First-principles data

| formula | symmetry | system | functional | remark | result |
|---|---|---|---|---|---|
| 2H-silver | - | Al_Ag defect, 1 out of 36 | DFT (PBEsol) | doubtful | D(E) averaged from about 0.4 eV below to about 0.4 eV above E_F 0.256 states/eV per atom |
| CeTeF | P4/nmm | - | DFT (PBEsol) | - | D(E) averaged from about 0.4 eV below to about 0.4 eV above E_F 2.387 states/eV per atom; spin polarization ratio near the Fermi energy 88.01 %; highest spin moment of any atom 0.949 μ_B |